First-principles data

Sc₂InN₃ [Immm], at 15 GPa
functional: B3PW91
calculated smallest direct gap: 3.223 eV